| Crystal | Symmetry | System | Theory | Mean electron effective mass [m_e] |
|---|---|---|---|---|
| sinoite (Si₂N₂O) | - | uniaxially strained by +1% along [001] | GGA-PBEsol | 0.46 |
| K₄ZnAs₂ | #166 | - | GGA-PBEsol | 0.23 |